Within HSE06 + spin-orbit coupling, the AlAs/In0.3125Al0.5Ga0.1875P heterojunction on GaAs(001) is found to have an electron barrier from the first layer into the second of 0.007 eV.